With PBEsol ΔSCF on r2SCAN+rVV10 geometries, we obtain for a C atom (bonded to O and 2 C, and to N of the surface; one of 2 alike) of intact adsorbed hexafluoroacetylacetone (enol) on bare (0001) β-Si₃N₄ (coverage 0.67 × 10¹⁴ cm⁻²) (remark: not checked against measurements; the surface is metastable, as it has a lower form; at best metastable, as a reacted form is lower) a core-level C 1s binding-energy shift (relative to C bonded to O and 2 C in gaseous Hhfac, a mean over 2 such atoms) of -0.29 eV. Calculations on a C atom (in C6H13O3V; bonded to 3 H and C; C-C 1.52 Å; one of 2 alike) of the adsorbed product of the step O-VO(OiPr)2* + H → O-VO(OiPr)(OCMe2)* + H2 (earlier: VO(OiPr)3 binds at O-H and loses OiPr as iPrOH) on hydroxylated α-cristobalite SiO₂(101) (single silanols, 4.9 OH/nm²) (coverage 0.61 × 10¹⁴ cm⁻²) with PBEsol ΔSCF on r2SCAN+rVV10 geometries (remark: not checked against measurements; the product may have lower forms) yield a core-level C 1s binding-energy shift (relative to C bonded to 3 H and C in gaseous VO(OiPr)3) of -0.55 eV.